Simulation summary

Formula, Space group, System, Functional, Result
CsInBr3, Imm2, -1.5% equibiaxial strain in (001), r²SCAN, longest Cs bond length in the first coordination shell 3.874 Å; (001) out-of-plane strain 0.773 %
gamma-CsPbI3, -, -1.6% axial strain in the [100] direction, HSE, longest Cs bond length in the first coordination shell 4.342 Å
Cs2Cd2SPo2, C2/m, +1% axial strain in the [001] direction, HSE, longest Cs bond length in the first coordination shell 3.449 Å; average strain perpendicular to the loading direction -0.213 %